Simulation summary

Zr5Si3N (P63/mcm), Hf substituting for Zr (8-fold site), 1 in 20 | vdW-DF3-opt1 | density of states within about 0.4 eV of the Fermi level 0.450 states/eV per atom
tetragonal Pd5HgSe (P4/mmm), neutral Pd_i, supercell of 28 atoms | r²SCAN+SOC | density of states within about 0.4 eV of the Fermi level 0.470 states/eV per atom
monoclinic NbW2S3Te3 (Cm), As_S (site 2 of 3), 1 out of 9 | BEEF-vdW | density of states within about 0.4 eV of the Fermi level 0.358 states/eV per atom
tetragonal BaIr4Si4 (I4/m), Al_Si, 1 out of 12 | MS-PBEl | density of states within about 0.4 eV of the Fermi level 0.274 states/eV per atom
monoclinic NbWMo2Se8 (Cm), neutral W_Mo (site 2 of 2), supercell of 24 atoms | hybrid DFT (HSE06) | density of states within about 0.4 eV of the Fermi level 0.235 states/eV per atom
monoclinic CaLaN4 (C2), neutral V_N (site 1 of 2), supercell of 24 atoms | DFT (r2SCAN) | density of states within about 0.4 eV of the Fermi level 0.414 states/eV per atom
hexagonal ScHfPd4Ga2 (P-6m2), W_Hf, 1 out of 4 | r²SCAN+SOC | density of states within about 0.4 eV of the Fermi level 0.509 states/eV per atom
Ti6Ga2C (P4/mmm) | HSEsol | density of states within about 0.4 eV of the Fermi level 0.671 states/eV per atom